{"formula": "Ge(100)-(2×1), with one H on each dimer atom", "case": "reaction Ge-H* + AlMe3 → Ge-Me* + AlHMe2 (ligand's swap with surface hydrogen), 1.28 nm² cell", "xc": "r2SCAN+rVV10", "d_Ge-C (new bond, final state) [Å]": 1.97}